Compound & Space group & System & Theory & Remark & Ionization energy [eV] \\
\hline
AuAlClBr$_3$ & P1 & 2D slab, 2-layer slab & rVV10 & doubtful & 6.55 \\
SrYAuSe$_3$ & - & slab cut parallel to the (010) plane, roughly 8 angstroms thick, using the ordered phase's crystallographic axes & GGA-PBEsol & - & 5.58 \\